Simulation summary

At the r2SCAN+rVV10 level, the reaction Si(OH)(OtBu)3 → C12H27O4Si* + H* (by O-H scission; Si(OH)(OtBu)3 = tris(tert-butoxy)(hydroxy)silane) on pristine Cu(111) (cell footprint 1.48 nm²) shows a Bader charge of the reacting Cu atom at the transition state of 0.13 e, a Bader charge of the reacting O atom at the transition state of -1.39 e and a Bader charge of the reacting H atom at the transition state of 0.14 e.